First-principles data

methylated a-SiO$_2$ representing SiOCH, with surface densities of 2.8 nm⁻² for Si-CH$_3$ and 1.4 nm⁻² for OH, tricarbonyl(1,3-cyclohexadiene)ruthenium adsorbed on a full inhibitor layer of bis(dimethylamino)dimethylsilane (bound by SiMe2(NMe2)2 + H* → SiC4H12N* + C2H7N; 0.7 per nm²), simulation cell cross-section 1.45 nm²
functional: transition-state theory on HSE06-D3(BJ)//r²SCAN+rVV10
remark: not checked against measurements; one patch of a glass that a learned potential made; the slab may have a lower form; with estimated vibrations
log10(k$_{des}$/s⁻¹) for molecular desorption at 150 °C: 11.1
log10(k$_{des}$/s⁻¹) for molecular desorption at 250 °C: 12.4